## bare Cu(111) slab, reaction Hf(NMe2)4 → C8H23HfN4* + H* (by C-H scission; Hf(NMe2)4 = tetrakis(dimethylamido)hafnium) at a full inhibitor layer of 1,3-dimethylimidazol-2-ylidene (bound by IMe → C5H7N2* + ½ H2; 3.4 per nm²), 1.48 nm² surface unit cell
optB88-vdW//r2SCAN+rVV10 results
remark: not checked against measurements; a product has no bond to the surface, and might desorb; the inhibitors move aside, over an unknown barrier
E(adsorbed products) − E(separated reactants): 0.36 eV

## loss of one H atom from adsorbed CCHCCHCHO to the Ru(0001) surface, leaving CCHCCHCO* and H*
optB88-vdW//rev-vdW-DF2 results
remark: not checked against measurements
reaction energy with each species adsorbed separately: -0.26 eV

## the reaction cyclo[C(CCH2)CCCHCH]* → CH2CC(C)CHCHC* on Ni/Si-terminated NiSi(111)
rev-vdW-DF2 results
remark: not checked against measurements
reaction energy with each species adsorbed separately: 1.13 eV

## reaction cyclo[C(CH3)(SiH2)CHCHCHCH]* → (MeCp)* + SiH2* on Sc/Si-terminated ScSi(010) (axes c < a < b)
optB88-vdW//rev-vdW-DF2 results
remark: not checked against measurements; the program warned about an electronic state
reaction energy with each species adsorbed separately: -1.18 eV

## clean TiN(100), reaction Ru(chd)(CO)3 → Ru(chd)(CO)2* + CO* (Ru(chd)(CO)3 = tricarbonyl(1,3-cyclohexadiene)ruthenium) at a full inhibitor layer of bis(dimethylamino)dimethylsilane (bound by SiMe2(NMe2)2 → SiC4H12N* + C2H6N*; 1.1 per nm²), less one molecule per cell,, 1.78 nm² surface unit cell
rev-vdW-DF2//r2SCAN+rVV10 results
remark: not checked against measurements
E(adsorbed products) − E(separated reactants): -0.14 eV

## hydroxylated α-Al2O3(1-102), with 4.1 terminal OH and 4.1 bridging OH per nm², reaction O-H* + SiMe3(NMe2) → O-SiMe3* + HNMe2 (first ligand exchange), surface cell area 1.22 nm²
HSE06-D3(BJ)//r2SCAN+rVV10 results
remark: not checked against measurements
energy of the separated products relative to the separated reactants, at the best site found: -1.19 eV

## Mo native oxide, modeled as a-MoO3 with 4.1 OH/nm², reaction O-H* + butanal → O-(butanal·H)*, 1.46 nm² surface unit cell
ωB97M-V//r2SCAN+rVV10 results
remark: not checked against measurements; one patch of a glass that a learned potential made
ΔE_rxn (separated reactants → adsorbed products, surface annealed): -1.07 eV

## reaction AlH(N(CH3)3)* → Al(N(CH3)3)* + H* on Al-terminated θ-CuAl2(001)
rev-vdW-DF2 results
remark: this method puts whole depositions too far uphill
reaction energy with each species adsorbed separately: 0.16 eV

## SiCl3F* dissociation into SiCl2F* and Cl* on the Si-terminated C49-TiSi2(021) surface (a < c < b)
optB88-vdW//rev-vdW-DF2 results
remark: not checked against measurements
reaction energy with each species adsorbed separately: -1.08 eV

## methylated amorphous SiO2 with 2.8 × 10¹⁴ Si-CH3/cm² and 1.4 × 10¹⁴ OH/cm² (SiOCH model), reaction O-H* + Ru(acac)3 → O-Ru(acac)2* + Hacac (Ru(acac)3 = tris(acetylacetonato)ruthenium) at a full inhibitor layer of (dimethylamino)trimethylsilane (bound by SiMe3(NMe2) + H* → SiC3H9* + C2H7N; 0.7 per nm²), 1.45 nm² surface unit cell
rev-vdW-DF2//r2SCAN+rVV10 results
remark: not checked against measurements; one patch of a glass that a learned potential made; the separated products may be too high; the slab may have a lower form
energy of the separated products relative to the separated reactants: 1.37 eV

## surface step SiHOC(CH3)(CHC(CH3)(O))* → SiOC(CH3)(CHC(CH3)(O))* + H* on the Mo(111) surface
r2SCAN+rVV10//rev-vdW-DF2 results
remark: not checked against measurements
reaction energy with each species adsorbed separately: -0.25 eV

## Al(CH3)3 + RuF5 → Al(CH3)3F + RuF4 reaction with all species adsorbed on Al-terminated RuAl(100)
rev-vdW-DF2 results
remark: this method puts whole depositions too far uphill
reaction energy with each species adsorbed separately: -2.02 eV